DFT results

(101)-oriented α-cristobalite SiO$_2$ with 2.4 O–TMS and 2.4 OH surface groups per 100 Å², band of the symmetric C-H stretch of CH3 bonded to Si (12 modes per cell), cell covering 1.6 square nanometres
functional: r2SCAN+rVV10
remark: one of several forms of this termination
mean length of the stretching bonds: 1.094 Å
Cartesian force constant between the bond's two atoms (along the bond): 30.1 eV/Å²

NbAs (space group I41md), free-standing 1.77 nm thick (001) film, 12 atomic layers, unlike faces with the top one Nb-terminated, with 8.3 O atoms/nm² adsorbed in an ordered layer on the top face, 300 K, current along the less conductive in-plane <100> axis
functional: r²SCAN
remark: not checked against measurements; for the clean film: magnetic here, unlike the bulk, perhaps spuriously
ratio to the clean film's ballistic conductance (along the same crystal direction): 0.952

β-phase Si$_3$N$_4$ (0001) surface with areal densities of 6.0 NH$_2$/nm² and 6.0 NH/nm², band of the Si-N stretch of NH2 bonded to Si (mixed with the motion of the slab's own bonds; one mode per cell) at the reacting site before the step N-H* + SiMe3Cl → N-SiMe2Cl* + CH4, cell covering 1.5 square nanometres
functional: rev-vdW-DF2
remark: not checked against measurements
infrared intensity (per cell, field normal to the surface): 20 km/mol

3C-SiC (space group F$\bar{4}$3m, no. 216), fluorine in an interstitial position, charge state +1, free-carrier scattering neglected, defect concentration 1 × 10²⁰ cm⁻³, T = 300 K, RTA
functional: HSE06 (partly with r2SCAN force constants) + T-matrix and Boltzmann transport
remark: the same calculation in r2SCAN missed its lab check on dopants that give free carriers; the defect's scattering is probably a little low; may not be converged in the phonon mesh; from a small supercell, whose images affect the defect strongly; rough, as an atom is too loosely held to be harmonic
phonon frequency (below which 50% of the heat is carried): 4.0 THz
phonon mean free path (below which 50% of the heat is carried): 790 nm

LiAu3 (space group Pm-3m), r2SCAN structure
functional: HSE06 + Boltzmann transport with a constant mean free path
remark: the same calculation in r2SCAN missed its lab check; the mean Hall coefficient's sign depends on the scattering that is assumed
ordinary weak-field Hall coefficient at 295 K (negative if electron-like): -0.882 ×10⁻¹⁰ m³/C

V_O point defect at the 180° DW on (110) in o-Hf$_{0.5}$Zr$_{0.5}$O$_2$ (Pca2_1), with the tetragonal pattern reversed and the polar layers in register, cations ordered in planes that alternate along c, charge +2, defect at (0.25, 0.75, 0.25) of the non-polar parent's cell, 3-fold O site, one defect per 74 Å² of wall, wall moving with oxygen crossing the cation plane
functional: HSE06 on r2SCAN+rVV10 geometries
remark: not checked against measurements; depends on the cell's width
barrier for the same area of wall without the defect: 0.283 eV

gaseous SiH3(iPr-amd)⁻, doublet, anion of: (N,N'-diisopropylacetamidinato)silane
functional: ωB97X-D3(BJ)
remark: the ion is at best metastable
highest Hirshfeld spin population on one lone H on the central Si: 0.01
Hirshfeld spin population on the N,N'-diisopropylacetamidinato ligand: 0.95

gaseous PdBr2, name: palladium dibromide
functional: binary-encounter-Bethe (BEB) theory on Hartree-Fock orbitals with an ωB97M-V threshold
remark: not checked against measurements; Hartree-Fock's electronic state may differ from DFT's
electron-impact ionization rate coefficient (Maxwellian electrons, kT = 2 eV): 4.2e-16 m³/s
electron-impact ionization rate coefficient (Maxwellian electrons, kT = 3 eV): 3.4e-15 m³/s
electron-impact ionization rate coefficient (Maxwellian electrons, kT = 5 eV): 2.1e-14 m³/s
electron-impact ionization rate coefficient (Maxwellian electrons, kT = 10 eV): 9.9e-14 m³/s

free-standing β-Ga$_2$O$_3$ ($\bar{2}$01) slab (C2/m phase) with 6 cation layers, indexing cell 12.2 × 3.0 × 5.8 Å, surface cell 2×1, H$_2$O coverage per face: 2 per 45 Å²
functional: LDA on r2SCAN+rVV10 geometries
remark: not checked against measurements; sensitive to the arrangement of H
magnitude of the difference between its faces' vacuum levels: 0.01 eV

TaSi$_2$ (space group P6$_2$22, no. 180), tungsten-on-silicon substitution
functional: GGA-PBEsol
remark: not checked against measurements
formation energy relative to that of W's most stable site (extreme Ta-rich limit, where a native defect costs no energy): 0.00 eV
formation energy relative to that of W's most stable site (extreme Si-rich limit, where a native defect costs no energy): 6.10 eV
formation energy relative to that of W's most stable site (chemical potentials midway between their two extremes): 2.99 eV

one Li atom on free-standing monolayer 1T-TiS2 with one S vacancy in the upper face, at the transition state for passing through
functional: r2SCAN+rVV10
deformation energy of the sheet: 0.71 eV

W (space group Im$\bar{3}$m, no. 229), isolated 0.45 nm thick (110) slab, 2 monolayers
functional: RPBE on rescaled r2SCAN geometries
remark: not checked against measurements
excess energy over the bulk crystal (0 K): 1.323 eV/atom
excess energy per nominal surface area (0 K): 2.93 J/m²

gaseous MoO(Me-amd)2, name: bis(N,N'-dimethylacetamidinato)oxomolybdenum
functional: PBE0-D3(BJ)//ωB97X-D3(BJ)
remark: not checked against measurements
vertical ionization energy: 5.69 eV
adiabatic ionization energy: 5.50 eV

monoclinic HfO$_2$ (space group P2$_1$/c, no. 14), silicon–nitrogen defect pair (Si$_{\mathrm{Hf}}$–N$_{\mathrm{i}}$), charge 0, spin 1/2, about C1 symmetry, nucleus: Hf with 6 O at 2.03 to 2.21 Å and 1 N at 2.32 Å, 2.32 Å from the atom with the most spin
functional: r2SCAN on HSE06 geometries
remark: this charge is never the stable one; the isotropic part lacks core polarization
isotropic ¹⁷⁷Hf hyperfine coupling a: -14.3 MHz
axial ¹⁷⁷Hf hyperfine coupling b (A∥ = a + 2b): -1.05 MHz

clean RuAl(110) surface, Cl atom (bonded to W, and to Al and 2 Ru of the surface) of intact adsorbed WCl6, coverage 1.00 × 10¹⁴ cm⁻²
functional: RPBE ΔSCF on r2SCAN+rVV10 geometries
remark: its lab check passed, but had no case like this; at best metastable, as a reacted form is lower
core-level Cl 2p3/2 binding energy (from the Fermi level, calibrated to one measured line): 199.44 eV

substrate-free Hf$_{0.5}$Zr$_{0.5}$O$_2$ film 7 cation layers thick, cut parallel to the (110) plane of the tetragonal P42/nmc crystal, Miller indices referred to a 3.6 × 3.6 × 5.2 Å cell, alternating Hf and Zr planes, clean surface
functional: r2SCAN+rVV10
remark: not checked against measurements; the film left that phase as it relaxed, and what it became depends on the search
mean bond length in cation layer 1 (counted from the face with the higher vacuum level): 2.045 Å
mean bond length in cation layer 2 (counted from the face with the higher vacuum level): 2.097 Å
mean bond length in cation layer 3 (counted from the face with the higher vacuum level): 2.123 Å
mean bond length in cation layer 4 (counted from the face with the higher vacuum level): 2.124 Å
mean bond length in cation layer 5 (counted from the face with the higher vacuum level): 2.123 Å
mean bond length in cation layer 6 (counted from the face with the higher vacuum level): 2.116 Å